HfTi2Si3 in Cmmm, at 4 GPa | PBEsol | a-axis lattice constant: 3.668 Å | b-axis length: 4.244 Å | unit-cell parameter c: 11.32 Å | mass density: 6.756 g/cc | mean nearest-neighbor separation: 2.608 Å | shortest Ti nearest-neighbour distance: 2.584 Å